r²SCAN+rVV10 run on methylated amorphous SiO₂ with 2.8 Si-CH₃/nm² and 1.4 OH/nm² (model of SiOCH), bis(ethylcyclopentadienyl)ruthenium adsorbed on a full inhibitor layer of HCOOH (bound by HCOOH + OH* → CHO2* + H2O; 1.4 per nm²), 1.45 nm² cell (remark: one patch of a glass that a learned potential made; the slab may have a lower form) finished: nearest-neighbour distance from the molecule's H to surface Si = 2.89 Å, vertical distance of the precursor's Ru above the undisturbed layer's highest heavy atom = 1.4 Å, Bader net charge of the adsorbate = 0.02 e